DFT results

Pd5PtGe8 [P2/m, #10] by MACE-MPA-0 (machine-learned potential) => E_f -0.31 eV per atom
ScIn3Zn2N2 [Amm2, #38] by PET-MAD-S 1.6 (machine-learned potential) => E_f -0.23 eV per atom
Ca5Ge3O11 [P-1] by MACE-MPA-0 (machine-learned potential) => E_f -2.67 eV per atom
In4AlSb5 [I-4m2] by PBEsol => E_f -0.08 eV per atom
Ba4CuAu2Zn [Cm, #8] by HSE06 => E_f -0.39 eV per atom
Cu3Sc2AlSiSe8 [P-4] by PBEsol => E_f -0.73 eV per atom
Ce2Cu2In [P4/mbm, #127] by PET-OMat-S (machine-learned potential) => E_f -0.24 eV per atom
SnGeAs4Te8 [C2/m, #12] by r2SCAN+rVV10 => E_f -0.03 eV per atom
LaAu3Ge [Cm, #8] by PET-OMat-S (machine-learned potential) => E_f -0.60 eV per atom
CaSc4Pd5 [P4/mmm, #123] by r2SCAN+D3(BJ)-ATM => E_f -0.90 eV per atom
Sc4TaPN4 [Immm, #71] by vdW-DF2 => E_f -1.58 eV per atom
Zr2TiTe6 [C2/m, #12] by r2SCAN+D3(BJ) => E_f -0.97 eV per atom
TaW2B4 [Immm, #71] by SevenNet-l3i5 (machine-learned potential) => E_f -0.50 eV per atom
KRhSe2 [R3m, #160] by optB88-vdW (remark: doubtful: it includes the strain energy of another functional's geometry) => E_f -0.79 eV per atom
Zr3ZnO [Cmcm, #63] by PBEsol => E_f -1.29 eV per atom
PdNi2Si4 [R-3m] by SevenNet-l3i5 (machine-learned potential) => E_f -0.42 eV per atom
NbCoGe [P6_3mc, #186] by r2SCAN-L (remark: doubtful: it includes the strain energy of another functional's geometry) => E_f -0.40 eV per atom
KRbCo4Se4 [Cmmm, #65] by AM05 (remark: doubtful: it includes the strain energy of another functional's geometry) => E_f -0.47 eV per atom
YbNiGa [Pnma] by SOGGA (remark: doubtful: it includes the strain energy of another functional's geometry) => E_f -0.57 eV per atom
PbZnSe2 [P6_3mc, #186] by r2SCAN+rVV10 => E_f -0.63 eV per atom
Pd2Ni3 [Pm, #6] by HSE06 (remark: doubtful: it includes the strain energy of another functional's geometry) => E_f -0.22 eV per atom
Ca2Ag3AuGe2S4Se4 [P2, #3] by PBEsol+D3(BJ) (remark: doubtful: it includes the strain energy of another functional's geometry) => E_f -0.60 eV per atom
CoAlGe [P4/nmm] by PBEsol => E_f -0.38 eV per atom
AgIn5Se8 [P-42m, #111] by r2SCAN => E_f -0.64 eV per atom
HfTi3C3N [R3m, #160] by LAK (remark: doubtful: it includes the strain energy of another functional's geometry) => E_f -1.20 eV per atom
Sn4S7Te [Pm, #6] by MS1 (remark: doubtful: it includes the strain energy of another functional's geometry) => E_f -0.33 eV per atom
Te2As2S [P-1], sheet, 1 layer by PET-OMat-S (machine-learned potential) (remark: doubtful: it includes the strain energy of another functional's geometry) => E_f -0.01 eV per atom
MoW2Pt6Cu3 [Cmmm] by optPBE-vdW => E_f -0.27 eV per atom
Mg7In2 [P-31m, #162] by WC => E_f -0.06 eV per atom
ScPd2Ga [P6_3/mmc, #194] by PBEsol => E_f -0.86 eV per atom
LaPrMo4Si4C2 [I4/mmm] by r2SCAN => E_f -0.52 eV per atom
InGeBr3 [R-3, #148] by MACE-MPA-0 (machine-learned potential) (remark: doubtful: it relaxed to a cell whose proportions differ from the given one's by over 8%) => E_f -0.78 eV per atom